Co4Ga3Sn [R-3m] / DFT (PBEsol) / atomic volume: 12 Å³ per atom
Mn4SnC2As [P-6m2] / PET-OMat-S (machine-learned potential) (remark: not the ground state) / atomic volume: 12 Å³ per atom
XeF3 [P21/c] / r2SCAN+D3(BJ) / atomic volume: 18 Å³ per atom
In5P3Sb2 [Imm2] / GAM / atomic volume: 31 Å³ per atom